DFT results

crystal  case  functional  distance from P to O (the nearest O) [Å]  distance from P to O (the 2nd to 3rd nearest O) [Å]  distance from P to O (the 4th nearest O) [Å]
c-indium oxide  P_i, q = +5  PBEsol  1.55  1.56  1.57